Computed values

Task: estimate the r2SCAN+D3(BJ) result for Tl$_{2}$TeS$_{4}$ (C2/m, #12).
Answer: hole effective mass (harmonic mean over directions) 0.523 m_0, Voigt–Reuss–Hill shear modulus 10.24 GPa, VRH Young's modulus 26.28 GPa and Poisson's ratio (Voigt–Reuss–Hill average) 0.284

Task: estimate the LDA result for WCr2PtN (P4/mmm).
Answer: total magnetic moment per atom 0.00 μ_B/atom

Task: estimate the MACE-MPA-0 (machine-learned potential) result for Ba$_{2}$TaTiO$_{6}$ (P4/mmm, #123).
Answer: elastic constant C$_{44}$ 88.73 GPa, Poisson's ratio (Voigt–Reuss–Hill average) 0.251, longitudinal sound velocity v$_{l}$ (polycrystalline) 6.017 km s⁻¹, transverse sound velocity v$_{t}$ of the polycrystalline aggregate 3.468 km s⁻¹ and Debye characteristic temperature from elastic data 477.8 K

Q: What does rVV10 give for Ge$_{2}$CdO$_{2}$I$_{2}$ (C2/m, #12)?
A: The electron effective mass m* is 0.45 m_0.

Task: estimate the HSE06 result for MnSn$_{2}$TaO$_{8}$ (Imm2, #44) (remark: doubtful: it includes the strain energy of another functional's geometry).
Answer: energy relative to the Cmmm ordering 9.628 meV/atom

Q: What does PET-OMat-S (machine-learned potential) give for Ta$_{2}$IrAl$_{5}$ (C2/m, #12) (+1.2% uniaxial strain along [010])?
A: The V/N is 16.2 A^3/atom.

Task: estimate the PBEsol result for Ba$_{2}$La$_{2}$Cu$_{2}$Se$_{3}$S$_{3}$ (Pm, #6) (+3% biaxial strain in the (001) plane).
Answer: V/N 27.9 A^3/atom

Q: What does MS-B86bl give for VPd$_{2}$Au (Cmcm, #63) (remark: not the ground state; doubtful: it includes the strain energy of another functional's geometry)?
A: The E$_{f}$ is -0.28 eV atom⁻¹.

Q: What does r²SCAN give for Cu2CdSiSSe3 (Cm)?
A: The E$_{f}$ is -0.52 eV atom⁻¹.

Q: What does r²SCAN give for Mo2IrAg2Pt3 (Pmm2) (-3% uniaxial strain along [001])?
A: The density of electronic states g(E) within roughly 0.2 eV on either side of the Fermi level is 0.857 states/eV per atom, the energy relative to the unstrained structure is 10.99 meV/atom and the axial stress under uniaxial loading (tensile positive) is -8.030 GPa.

Task: estimate the GLLB-SC result for Be$_{2}$Zn$_{2}$S$_{3}$Se (P3m1, #156).
Answer: hole effective mass (harmonic mean over directions) 0.473 m_0

Task: estimate the LDA result for Zn$_{3}$Hg$_{5}$Se$_{4}$Te$_{4}$ (Cm, #8) (remark: doubtful: it includes the strain energy of another functional's geometry).
Answer: E$_{f}$ -0.23 eV atom⁻¹

Task: estimate the vdW-DF-cx result for LaCu3Al2 (P6/mmm).
Answer: elastic constant C$_{44}$ 59.67 GPa, Poisson's ratio (Voigt–Reuss–Hill average) 0.292, longitudinal sound velocity v$_{l}$ (polycrystalline) 4.985 km s⁻¹, transverse sound velocity v$_{t}$ of the polycrystalline aggregate 2.702 km s⁻¹ and Debye characteristic temperature from elastic data 351.4 K

Q: What does r²SCAN give for Pd$_{5}$Cu (Cmmm, #65) (+1.5% biaxial strain in the (001) plane, other dimensions held)?
A: The average nearest-neighbor distance ⟨d$_{NN}$⟩ is 2.727 Å, the shortest Cu–neighbor distance in the first coordination shell is 2.733 Å and the first-shell Cu bond distance (max.) is 2.750 Å.

Q: What does BEEF-vdW give for Mn$_{3}$Fe$_{3}$PtCo (P4mm, #99) (+1.5% biaxial strain in the (001) plane) (remark: doubtful)?
A: The density of electronic states g(E) within roughly 0.2 eV on either side of the Fermi level is 1.168 states/eV per atom, the spin polarisation of the electronic states near the Fermi level is 1.39 % and the largest local magnetic moment (spin contribution) is 2.178 Bohr magnetons.

Task: estimate the r²SCAN result for HfV$_{6}$P$_{4}$ (P$\bar{6}$m2, #187) (on the lattice of HfCr6P4).
Answer: K$_{0}$ 294 GPa